PBEsol predicts that MgS (space group P63mc) (-0.75% biaxial strain in the (11-20) plane) has a strain along the (11-20) plane normal of 0.836 %. WC predicts that PdPtCo (space group P3m1, #156) has a net spin moment of 0.85 μB per atom. MACE-MPA-0 (machine-learned potential) gives LiSbSe2 (space group P3m1, #156) an atomic volume of 29.5 Å³/atom. MACE-MPA-0 (machine-learned potential) predicts that NbLaS4 (space group I-4m2, #119) has a formation energy from the elements of -1.15 eV atom⁻¹.